First-principles data

* P-6m2 NbN(10-10) on Pnma BaH2(001): r2SCAN+rVV10 with HSE06 band edges (remark: this method failed a lab check: a barrier's change between two metals on one substrate) electron barrier 2.70 eV, hole barrier 1.18 eV
* vertical phosphorene/MoSi<sub>2</sub>N<sub>4</sub> heterostructure of monolayers: HSE06 with r2SCAN's spin-orbit shift calculated lower sheet's gap 2.396 eV, calculated upper sheet's gap 1.554 eV
* R-3m Bi3Se4(0001) on R-3 ZnSnF6(01-12): r2SCAN+rVV10 with HSE06 band edges (remark: this method failed a lab check: a barrier's change between two metals on one substrate) electron barrier 0.15 eV, hole barrier 6.18 eV
* Ba0.5Sr0.5Hf0.25Ti0.75O3/KNbO3 on SrTiO3(001): a dielectric-dependent hybrid+SOC (remark: this method failed a lab check: barrier for electrons) electron barrier from the first layer into the second -0.768 eV
* CoAl(110) on TiSi2(001) (C49 structure): r2SCAN+rVV10 work of separation 3.35 J/m², work of adhesion (at most twice the metal's surface energy) 3.35 J/m², contact angle 75 degrees, spacing 1.64 Å
* film of bcc W(110) on half-Heusler ZrCoBi(110): r2SCAN+rVV10 (remark: this method failed a lab check: work of separation) work of separation 4.15 J/m²
* film of NbS on ZnO(000-1): r2SCAN with HSE06 band edges (remark: this method failed its lab check) electron barrier 0.47 eV, hole barrier 2.03 eV
* film of LaIr<sub>5</sub> on GaAs(110): r2SCAN with HSE06 band edges (remark: this method failed its lab check) electron barrier 0.56 eV, hole barrier 0.67 eV
* Ir(111) in contact with rock salt-type LiCl(001): r2SCAN+rVV10 (remark: this method failed a lab check: a work of adhesion's change between two substrates) work of separation 0.45 J/m², work of adhesion (at most twice the metal's surface energy) 0.45 J/m², contact angle 148 degrees
* P42/nmc HfO2(001), distorted by relaxation, on Fm-3m NbN(100): r2SCAN+rVV10 (remark: this method missed its lab check) static permittivity of the film's bulk crystal along the normal 16.9, electronic permittivity of the film's bulk crystal along the normal 4.48
* SiO<sub>2</sub>(101) (P4<sub>1</sub>2<sub>1</sub>2) on top of rhombohedral CaPtF<sub>6</sub>(01-12): r2SCAN+rVV10 with HSE06 band edges valence offset (film less substrate) -0.08 eV, conduction offset (film less substrate) 2.83 eV
* junction between InP and In<sub>0.5625</sub>Al<sub>0.25</sub>Ga<sub>0.1875</sub>As<sub>0.8125</sub>P<sub>0.1875</sub>, coherently strained to (110)-oriented InP: HSE06+SOC electron barrier from the first layer into the second -0.018 eV, hole barrier from the first layer into the second -0.250 eV, calculated first layer's gap 1.384 eV, calculated second layer's gap 1.117 eV